Crystal  Space group  Method  Result  experimental value
cubic Gd₃ScO  Pm3̄m  r²SCAN  density ρ 7.42 g/cm^3; signed distance to the hull of all other phases (positive above) 116 meV per atom; cohesive energy (E_coh) 4.96 eV/atom; N(E_F) 0.98 per eV per atom  -
La3Al  Pm-3m  r2SCAN+rVV10  density ρ 6.06 g/cm^3; cohesive energy (E_coh) 4.33 eV/atom; N(E_F) 1.407 per eV per atom  density = 5.576 g/cm³ (cubic, X-ray density)
orthorhombic Ba₃Pt₄As₄  Immm  r²SCAN  density ρ 9.42 g/cm^3; signed distance to the hull of all other phases (positive above) 55 meV per atom; cohesive energy (E_coh) 4.65 eV/atom; N(E_F) 0.36 per eV per atom  -
trigonal Ba₁₆Ga₈TaNb₇O₄₈  P3m1  r²SCAN  density ρ 6.72 g/cm^3; signed distance to the hull of all other phases (positive above) 16 meV per atom; cohesive energy (E_coh) 5.99 eV/atom  -
rhombohedral BiInSe₂  R3̄m  r2SCAN+rVV10  density ρ 7.13 g/cm^3; signed distance to the hull of all other phases (positive above) 90 meV per atom; cohesive energy (E_coh) 3.08 eV/atom; N(E_F) 0.03 per eV per atom  -
rhombohedral Li₅Ti₈O₁₆  R3̄m  r²SCAN  density ρ 3.81 g/cm^3; signed distance to the hull of all other phases (positive above) 25 meV per atom; cohesive energy (E_coh) 6.14 eV/atom; N(E_F) 0.29 per eV per atom  -
pyrochlore yttrium dititanate  Fd3̄m  r²SCAN  density ρ 4.98 g/cm^3; signed distance to the hull of all other phases (positive above) 9 meV per atom; cohesive energy (E_coh) 7.05 eV/atom  density = 5.03 g/cm³ (pyrochlore, directly measured density)
orthorhombic SiS (silicon monosulfide)  Pnma  r2SCAN+D4  density ρ 2.24 g/cm^3; signed distance to the hull of all other phases (positive above) 76 meV per atom  SiS (phase not stated): density = 1.853 g/cm³ (288 K)
monoclinic Mg₂CrH₆  C2/c  r²SCAN  density ρ 2.27 g/cm^3; signed distance to the hull of all other phases (positive above) 39 meV per atom; cohesive energy (E_coh) 2.48 eV/atom  -
K5(O2)Br3  Pcca  r2SCAN+rVV10  density ρ 2.68 g/cm^3; signed distance to the hull of all other phases (positive above) 18 meV per atom; cohesive energy (E_coh) 3.14 eV/atom  -
Cd2ZnAlSi2As5S  P1  r²SCAN  density ρ 4.66 g/cm^3; signed distance to the hull of all other phases (positive above) 26 meV per atom; cohesive energy (E_coh) 3.20 eV/atom  -
rhombohedral ZnAlSbTe  R3m  r2SCAN+rVV10  density ρ 4.94 g/cm^3; cohesive energy (E_coh) 3.06 eV/atom  -
NaSn4As3  R-3m  r²SCAN  density ρ 5.73 g/cm^3; signed distance to the hull of all other phases (positive above) 49 meV per atom; cohesive energy (E_coh) 3.01 eV/atom; N(E_F) 0.26 per eV per atom  -
orthorhombic TbReCo  Cmcm  r²SCAN  density ρ 13.01 g/cm^3; N(E_F) 0.67 per eV per atom  -
WC-type niobium mononitride  P6̄m2  r²SCAN  density ρ 8.17 g/cm^3; signed distance to the hull of all other phases (positive above) 6 meV per atom; cohesive energy (E_coh) 6.93 eV/atom; N(E_F) 0.08 per eV per atom  NbN (NaCl type, Fm-3m): cohesive energy = 7.405 eV per atom; NbN (fcc, Fm-3m): density = 8.47 g/cm³
orthorhombic Tl₂GeTe₄  Pnma  r2SCAN+rVV10  density ρ 7.05 g/cm^3; signed distance to the hull of all other phases (positive above) 29 meV per atom; cohesive energy (E_coh) 2.87 eV/atom  -